Calculated properties

r2SCAN meta-GGA predicts that ordered CoNiAs0.5P0.5 [Imma, No. 74] (remark: doubtful: the cell and its end members may not have kept one structure) has a mixing enthalpy with respect to P4/nmm CoNiP and P4/nmm CoNiAs of 12.58 meV/atom.